LDA run on A15 Nb3Si (Pm-3n, #223), +1% uniaxial strain along [110] finished: density of states within about 0.2 eV of the Fermi energy = 1.295 states/eV per atom, strain energy = 1.088 meV per atom, uniaxial stress (tension positive) = 2.105 GPa
r²SCAN run on CaCuAsN (P4/nmm, #129) finished: density of states within about 0.2 eV of the Fermi energy = 0.192 states/eV per atom
HISS run on HfIn2Ga (I-4m2, #119) finished: density of states within about 0.2 eV of the Fermi energy = 0.249 states/eV per atom, average Fermi velocity = 9.090 10⁵ m/s, arithmetic mean of the Voigt and Reuss shear moduli = 54.48 GPa, Hill Young's modulus EH = 137.4 GPa, c11 = 149.9 GPa, c12 = 95.30 GPa
r2SCAN+SOC run on InGa3P2Sb2 (Pm, #6), -3% uniaxial strain along [100] finished: density of states within about 0.2 eV of the Fermi energy = 0.032 states/eV per atom, strain energy = 9.235 meV per atom, uniaxial stress (tension positive) = -3.914 GPa
r2SCAN+SOC run on Zr6PtSb2 (P-62m, #189), +2.4% biaxial strain in the (11-20) plane finished: density of states within about 0.2 eV of the Fermi energy = 0.687 states/eV per atom, strain energy = 15.50 meV per atom, mean in-plane stress σ∥ (positive = tensile) = 4.541 GPa
r²SCAN run on Ni2CuGa3 (P-3m1, #164), on the lattice of Ni2CuAl3 finished: density of states within about 0.2 eV of the Fermi energy = 0.276 states/eV per atom
optB88-vdW run on Ni2In-type MnPtGa finished: density of states within about 0.2 eV of the Fermi energy = 0.616 states/eV per atom, spin polarisation in the vicinity of the Fermi level = -31.89 %, maximum spin magnetic moment on a single atom = 3.384 μB
LAK run on B2 TiRu, +2.25% shear strain between [001] and [110] finished: density of states within about 0.2 eV of the Fermi energy = 0.206 states/eV per atom, average Fermi velocity = 7.104 10⁵ m/s, strain energy = 2.204 meV per atom, shear stress component = 2.097 GPa